Calculated properties

kyanite (Al₂SiO₅), Pb_{Si} (site 2 of 2), site fraction 1/4; MS-B86bl; calculated max. energy gap near E_F: 3.138 eV; calculated occupied-unoccupied gap: 3.138 eV [lab value: undoped Al2SiO5 (kyanite, P-1): band gap = 9.4 eV (300 K, normal-incidence specular reflectance)]